{"compound": "trigonal ordered Mg₀.₂₅Cd₀.₇₅S₀.₇₅Se₀.₂₅", "space_group": "P3m1", "system": "(112̄0)-oriented surface, 4.1 Å thick film", "method": "DFT-HSE06", "electron affinity [eV]": 3.32}
{"compound": "orthorhombic YAsS", "space_group": "Pnma", "system": "(010)-oriented surface, 3.8 Å thick film", "method": "DFT-HSE06", "electron affinity [eV]": 4.52}
{"compound": "Ge3Si2", "space_group": "I41/amd", "system": "(001) surface, 13.9 Å film, hydrogen-capped", "method": "optPBE-vdW", "electron affinity [eV]": 3.87}
{"compound": "triclinic Sb₂SeTe₂", "space_group": "P1̄", "system": "two-dimensional (2D) nanosheet, 2 monolayers", "method": "MGGAC", "electron affinity [eV]": 4.24}
{"compound": "Ba2MgBi2", "space_group": "Cmc21", "system": "(100) surface, 5.0 Å film", "method": "MS-PBEl", "electron affinity [eV]": 1.48}
{"compound": "wolframite-type MgMoO₄", "system": "(010)-oriented surface, 17.1 Å thick film", "method": "r2SCAN+D3(BJ)-ATM", "electron affinity [eV]": 4.09}
{"compound": "monoclinic LaBiO₂Se", "space_group": "P2₁/m", "system": "(010)-oriented surface, 8.1 Å thick film", "method": "HSE12s", "electron affinity [eV]": 1.75}
{"compound": "tetragonal ZnAs₂", "space_group": "P4₃2₁2", "system": "(001)-oriented surface, 19.3 Å thick film", "method": "PBEsol+D3(BJ)", "electron affinity [eV]": 3.51}